Simulation summary

Task: estimate the PBEsol result for CuZnS2 [P3m1] (+2% biaxial strain in the (0001) plane).
Answer: strain normal to the (0001) plane -1.385 %